First-principles data

With DFT-PBEsol, we obtain for CaSnSe2 [No. 166] a bulk modulus B_0 of 53 GPa.